Within HSE06 ΔSCF on r²SCAN+rVV10 geometries, an F atom (in a molecule with no bond to the surface; bonded to S; F-S 1.57 Å) of intact adsorbed SF4 on amorphous Al2O3 with 7.2 OH per nm² (coverage 0.90 per nm²) (remark: its lab check passed, but had no case like this; one small patch, and a learned potential made the glass; the surface is metastable, as it has a lower form; partly dissociated, with a bond stretched by over 18%; at best metastable, as a reacted form is lower; less sure, as electrons probably drifted into a level that the hole pulls down) is found to have a core-level F 1s binding energy (from the vacuum level of the adsorbate-free surface, calibrated to one measured line) of 694.15 eV.